Q: What does r2SCAN give for interstitial H in amorphous In-Al-Zn oxide (In:Al:Zn = 3:1:2) (charge -1, as a hydroxyl whose O is bonded to Al at 1.84 Å, Zn at 2.06 Å, In at 2.44 Å, with the next O 1.52 Å from H) (remark: a learned potential made the glass; this method's wavenumbers just missed their lab check)?
A: The harmonic vibrational frequency of the O-H stretch is 2670 cm-1, the r(O–H) is 1.018 Å and the Bader atomic charge of H is 0.63 e.

Q: What does rev-vdW-DF2 give for the band of the antisymmetric N-H stretch of NH2 bonded to Hf (the lower in wavenumber of 2 such; one mode per cell) at the reacting site after the step N-HfCl2(NH2)* + NH3 → N-HfCl(NH2)2* + HCl (earlier: HfCl4 binds at N-H and loses Cl as HCl, then NH3 replaces the grafted group's Cl with NH2, releasing HCl) on β-Si3N4(0001) with NH2 and NH coverages of 6.0 and 6.0 nm⁻² (lateral cell size 1.5 nm²) (remark: such values missed their lab check in r2SCAN+rVV10; the product may have lower forms)?
A: The harmonic wavenumber is 3398 cm-1.

Q: What does r2SCAN give for an O atom (bonded to 2 Ga and 1 Zn; 3.36 Å from the defect) at an O vacancy (charge 0; the missing O was bonded to 2 Ga and 1 Zn; nearest metals Zn at 1.3 Å, Ga at 1.6 Å, Ga at 2.8 Å, Ga at 3.2 Å and Ga at 3.5 Å) in amorphous ternary oxide containing gallium and zinc in a mole ratio of 2 to 1 (remark: such values missed their lab check; a learned potential made the glass; includes a lasting rearrangement of the glass)?
A: The ¹⁷O quadrupolar coupling constant C_Q is -5.34 MHz and the quadrupolar asymmetry parameter ηQ is 0.87.

Q: What does HSE06 on r2SCAN geometries give for an O atom (bonded to 4 In; 3.17 Å from the defect) at interstitial H (charge +1; as a hydroxyl; nearest metals In at 2.7 Å, In at 2.7 Å, In at 2.8 Å, Ga at 3.1 Å and In at 3.5 Å) in amorphous In-Ga oxide (In:Ga = 3:1) (remark: such values missed their lab check; a learned potential made the glass; the sign means little, as η is near 1)?
A: The ¹⁷O quadrupolar coupling constant C_Q is 3.20 MHz.

Q: What does r2SCAN+rVV10 give for a Ge atom (in GeH3; bonded to 3 H, and to N of the surface) of reacted GeH4 (split into GeH3 (on N) and H (on Al)) on clean AlN(10-10) surface (areal coverage of 1.08 per square nanometer) (remark: other products may be lower)?
A: The shortest Ge–H bond length is 1.52 Å, the longest Ge-H bond distance is 1.63 Å, the interatomic distance of the Ge-N bond (adsorbate to substrate) is 1.85 Å and the vertical offset Δz from the highest non-H atom of the pre-adsorption surface is 1.8 Å.

Q: What does HSE06 give for a germanium vacancy (V_Ge) near the interface of SiO2 with (001)-oriented Si0.5Ge0.5 biaxially strained to match silicon (depth in Si0.5Ge0.5 = 2.1 Å relative to interface 1, first-shell neighbours 2×Ge, 2×Si) (remark: one site in one model; the defect moves or rebonds away from this site; the carrier is trapped on other atoms nearby; its rebonding leaves an atom further out short of a bond; this method missed its lab check)?
A: The -1/-2 trap level above the Si0.5Ge0.5 valence band edge is 0.53 eV, the trap level (-1/-2) below EC of Si0.5Ge0.5 is 0.21 eV, the (-1/-2) charge transition level above the a-SiO2 VBM is 4.52 eV and the energy from the -1/-2 transition level up to the amorphous SiO2 CBM is 2.95 eV.

Task: estimate the RPBE on rescaled rev-vdW-DF2 geometries result for subsurface interstitial F under the Si-terminated hexagonal MoSi2(10-11) surface (1.4 F atoms/nm², most stable site up to 2.15 Å deep) (remark: the same calculation in rev-vdW-DF2 missed its lab check on pure metals).
Answer: energy change on inserting one F atom into the solid from gaseous HF with evolution of ½ H2 gas (negative if energy is released) 3.76 eV and E − E(F on surface) 4.77 eV

Q: What does TASK on r2SCAN+rVV10 geometries give for 2H-MoSe2 (P63/mmc) substitutionally doped with fluorine to 3.2×10²⁰ cm⁻³ (1% of the selenium sites) (3D bulk layered phase, charge-neutral ordered dopants, undoped r2SCAN+rVV10 cell, dopant site with only a mirror plane (m), no spin-orbit) (remark: not checked against measurements; another form is close in energy, and other methods may prefer it)?
A: The total spin moment per impurity is 1 μB, the local magnetic moment of F is 0.04 μB and the contribution of F's neighbours to the magnetic moment is 1.07 μB.

Task: estimate the r2SCAN on HSE06 geometries result for Lu on Hf's site next to W on Hf's site in monoclinic HfO2 (P21/c) (charge 0, spin 1/2, about C1 symmetry, nucleus: O with 1 W at 2.12 Å and 3 Hf at 2.17 to 2.27 Å, 2.12 Å from the atom with the most spin) (remark: in a test radical the isotropic part was over 25% off the all-electron value).
Answer: ¹⁷O A_iso -4.93 MHz and axial component of the ¹⁷O hyperfine tensor, (A∥ − A_iso)/2 -4.99 MHz

Task: estimate the HSE06 result for V_O–N_O in θ-Al2O3 (No. 12) (at the lowest point of the migration energy curve) (remark: a rival form or path lies close; not checked against measurements).
Answer: relaxation volume of the defect with charge -1, electron chemical potential at the VBM 1.6 Å^3 and Ω_rel for q = -1 with EF at the conduction-band minimum -5.6 Å^3

Task: estimate the HISS result for V_N near the SiO2/Si3N4 interface (distance to interface 1 = 1.1 Å, in a-SiO2, Si coordination number 3) (remark: one site in one model; the defect moves or rebonds away from this site; its rebonding leaves an atom further out short of a bond; not converged with the cell's size; the same calculation in HSE06 missed its lab check).
Answer: effective correlation energy U (negative for negative-U behavior), charge state 0 1.15 eV

Q: What does r2SCAN give for an ordered alloy with selenium at a site fraction x = 1/16 on the ruthenium sublattice of Ru (No. 194) (neutral Ru15Se cell of symmetry Pm, in tension along [0001], other stresses relaxed) (remark: run without spin, though a magnetic state lies lower at the highest stress; the cell distorts with no load, and only one orientation of that was followed)?
A: The volume change at 1% tensile strain is 0.5 %, the volume change at 2.5% tensile strain is 1.3 %, the volume change at 5% tensile strain is 2.8 %, the volume change at 7.5% tensile strain is 4.5 %, the volume change at 8.8% tensile strain is 5.3 % and the volume change at 10% tensile strain is 6.0 %.

Q: What does harmonic transition-state theory on RPBE//rev-vdW-DF2 give for the reaction Ta(HN(CH3)2)(N(CH3)2)4N* → Ta(N(CH3)2)4N* + HN(CH3)2* on N-terminated ε-TaN(10-11)?
A: The log10(kf/s⁻¹) at 200 °C is 12.1, the log10(kf/s⁻¹) at 300 °C is 12.2 and the log10(kf/s⁻¹) at 400 °C is 12.3.

Task: estimate the HSE06 ΔSCF result for an O atom (bonded to 1 Si at 1.65 Å and 2 Ga at 1.91 to 2.19 Å; 4.8 Å from the defect's centre; 0.8 Å into the amorphous SiO2 from the interface) at an N vacancy (charge +3; 3.4 Å into the GaN from the interface) in a stack of SiO2/GaN(1-100) (remark: atoms' shifts narrowly missed their lab check; one small model of the interface; not converged with the cell's size).
Answer: ΔBE (O 1s, same atom, with defect minus without) 1.96 eV

Task: estimate the r2SCAN result for a Zn atom (bonded to 5 O; 2.84 Å from the defect) at interstitial H (charge +1; as a hydroxyl; nearest metals Ga at 2.5 Å, Zn at 2.6 Å, Zn at 2.8 Å, In at 2.9 Å and In at 2.9 Å) in amorphous In-Ga-Zn oxide (In:Ga:Zn = 2:3:1) (remark: not checked against measurements; a learned potential made the glass; without the cell's charged background, about 0.2 eV higher per unit of positive charge; with the core hole its sign may differ).
Answer: initial-state contribution to the Zn 1s binding energy shift from the average over Zn atoms in the defect-free film -0.47 eV and defect-induced initial-state shift in the Zn 1s binding energy of the same atom 0.13 eV

Q: What does optB88-vdW//rev-vdW-DF2 give for the conversion of adsorbed 1,5-cyclooctadiene into cyclo[CCH2CH2CHCHCH2CH2CH]* and H* on Rh(100) (cod: 1,5-cyclooctadiene) (remark: not checked against measurements)?
A: The reaction energy E_rxn, non-interacting separate adsorbates is -0.24 eV.

Q: What does rev-vdW-DF2 give for the reaction IrCl(CO)3* + Al* → Ir(CO)3* + AlCl* on Al/Ir-terminated IrAl(110) precovered with 3.9 Al per nm² (simulation cell of 1.02 nm² in the surface plane) (remark: this method missed its lab check on clean surfaces' barriers; an adsorbed state may be short-lived; it may split as it lands; only an estimate, as no saddle converged; the top lies below the separated reactants or products)?
A: The reaction barrier referenced to the separately adsorbed reactants is -0.13 eV.

Q: What does RPBE//rev-vdW-DF2 give for SiHI2* → SiI2* + H* on F-precovered, Si-terminated Mo3Si(110) (14.8 F/nm²) (simulation cell of 1.35 nm² in the surface plane) (remark: the surface itself rearranges; the layer rearranges into a higher form than its reference, and a lower one may exist; the layer has a lower arrangement that the search missed; may include a further rebuilding of the surface)?
A: The activation energy from the adsorbed reactant is 0.72 eV.

Q: What does HISS give for N_i in bixbyite In2O3 (spin-polarized, total moment 0 μB at charge state +3 and 1 μB at charge state +2) (remark: one vibration describes it poorly; the host also self-traps holes; such barriers missed their lab check, and real ones can be far lower)?
A: The classical hole-capture energy barrier from the crossing of the configuration-coordinate curves, initial charge +2 is 0.01 eV and the hole capture barrier from Marcus theory (initial charge state +2) is 0.01 eV.

Task: estimate the r2SCAN on HSE06 geometries result for W_Hf in ordered Hf0.5Zr0.5O2 (No. 7) (polar orthorhombic phase, Hf and Zr in alternate (001) planes, charge +1, spin 1/2, about C1 symmetry, nucleus: Zr with 7 O at 2.02 to 2.27 Å, 3.42 Å from the atom with the most spin) (remark: hardly checked against measurements for such a metal; the isotropic part lacks core polarization; in a test radical the isotropic part was over 25% off the all-electron value).
Answer: axial hyperfine parameter b of ⁹¹Zr (defined by A∥ = a + 2b) -0.66 MHz

Task: estimate the G0W0@ωB97X-D3(BJ)//ωB97X-D3(BJ) result for gaseous Se(NMe2)2 (name: bis(dimethylamido)selenium).
Answer: IE of occupied level 13, numbered from the top with degenerate levels merged 18.9 eV

Q: What does ωB97M-V/C-PCM//B3LYP-D4 with no outer waters and a literature proton hydration energy give for the aqueous equilibrium [Sn(C5H7O2)(H2O)2]⁺ ⇌ [Sn(C5H7O2)(OH)(H2O)] + H⁺ (ligand, in any protonation state: acetylacetonate) (remark: the same calculation in ωB97M-V/SMD missed its lab check)?
A: The acidity constant pK_a at 25 °C is 0.8.

Q: What does HSE06 give for Mn_Ga–In_Ga in wurtzite GaN (No. 186) (charge +1, spin 3/2, about C1 symmetry, nucleus: N with 1 Mn at 1.88 Å and 3 Ga at 1.99 to 2.01 Å, 1.88 Å from the atom with the most spin)?
A: The ¹⁴N A-tensor eigenvalue of smallest magnitude is -0.65 MHz, the principal component of A(¹⁴N) with the second-largest magnitude is -2.06 MHz, the ¹⁴N hyperfine A-tensor eigenvalue with the largest absolute value is -8.21 MHz and the core-polarization contribution to the ¹⁴N isotropic hyperfine coupling constant is 1.89 MHz.

Task: estimate the PBEsol result for diffusion of the pair of substitutional Cu and a vacancy on Ni sites along the Σ5 (210)[001] symmetric tilt grain boundary in CsCl-type NiAl (remark: not checked against measurements).
Answer: defect segregation energy, E_seg, from the NiAl bulk to the boundary (negative for attraction) -0.32 eV